First-principles data

1. MoBr* + H* → Mo* + HBr* on the silicon-terminated (110) surface of Mo3Si: rev-vdW-DF2 (remark: this method puts whole depositions too far uphill) reaction energy (each species adsorbed separately) 1.83 eV
2. amorphous In-Ga-Zn oxide (In:Ga:Zn = 2:3:1), O atom (bonded to 3 In; 3.62 Å from the defect) at an O vacancy (charge +2; the missing O was bonded to 1 In and 2 Ga; nearest metals In at 2.1 Å, Ga at 2.3 Å, Ga at 2.5 Å, Ga at 2.6 Å and Ga at 3.5 Å): DFT (r2SCAN) (remark: not checked against measurements; a learned potential made the glass; without the cell's charged background, about 0.2 eV higher per unit of positive charge; with the core hole its sign may differ) initial-state O 1s binding-energy shift (relative to its element's mean in the defect-free film) -0.40 eV, initial-state O 1s binding-energy shift (relative to the same atom without the defect) 0.03 eV